Calculated properties

tetragonal Cu2 Hf1 Sc3 (P4mm, No. 99), (110)-oriented surface, 4.5 Å film
functional: hybrid DFT (HSE06)
remark: doubtful
work function: 3.31 eV

rhombohedral Cl6 Nb1 Rb1 (R3̄m, No. 166), (112̄0)-oriented surface, 14.4 Å film
functional: hybrid DFT (HSE06)
theoretical smallest direct gap: 3.278 eV

Nb3TeI7 (P3m1), sheet, 2 layers
functional: rVV10
remark: doubtful: the gap is so narrow that the bands may be crossed or inverted
theoretical band gap: 0.14 eV

trigonal Al2 B1 Ga1 P4 (P3m1, No. 156), (112̄0)-oriented surface, 9.2 Å film
functional: HSE03
electron affinity: 3.81 eV

hexagonal Al5 Rh2 (P6₃/mmc, No. 194), palladium on the aluminum site (Pd_Al) (next to 8 Al and 4 Rh), 1 in 20
functional: DFT (r2SCAN)
lattice constant a: 7.824 Å
lattice constant c: 7.969 Å
mean distance from the doped site to its 12 nearest neighbours: 2.790 Å
change in volume per atom: -0.085 %

Mo, substitutional lithium atom (Li_Mo), 1 in 32
functional: DFT (LDA)
remark: doubtful
density of states within about 0.4 eV of the Fermi level: 0.617 states/eV per atom

tetragonal La3 Zn2 (I4/mmm, No. 139)
functional: PET-MAD-S 1.6 (machine-learned potential)
remark: without LO-TO splitting
highest zone-center phonon frequency: 112 cm-1

tetragonal F6 K3 Zn1 (I4/m, No. 87)
functional: DFT (LDA)
density of states within about 0.4 eV of the Fermi level: 0.788 states/eV per atom

triclinic Ge1 La3 Pt3 (P1̄, No. 2)
functional: HISS
theoretical band gap: 0.00 eV

SnSi3As4S4 (P1)
functional: vdW-DF2
volume: 27.5 Å³/atom

La3Au2Cu4 (C2/m)
functional: HSE03
density of states within about 0.4 eV of the Fermi level: 0.596 states/eV per atom

MgLa3Ag4 (P4/mmm), neutral Mg-on-La antisite (12-fold site), 32-atom cell, from the pure elements
functional: DFT-PBEsol
remark: doubtful: the cell's symmetry or starting geometry may have kept it from a lower structure
formation energy: -0.03 eV

monoclinic In5 Se1 (Cm, No. 8), (010)-oriented surface, 5.8 Å film
functional: DFT-PBEsol
theoretical band gap: 0.00 eV

tetragonal Ag8 Al2 Pd1 Zn1 (I4mm, No. 107), far pair
functional: MS2
density of states within about 0.4 eV of the Fermi level: 0.308 states/eV per atom

trigonal Ca2 Cl2 Te1 (P3̄m1, No. 164), bromine on the tellurium site (Br_Te), 1 in 6
functional: hybrid DFT (HSE06)
theoretical widest gap near the Fermi level: 3.397 eV
theoretical gap between filled and empty levels: 0.000 eV

trigonal Al2 C2 V3 W1 (P3m1, No. 156), (112̄0)-oriented surface, 5.8 Å film
functional: DFT (r2SCAN)
work function: 3.97 eV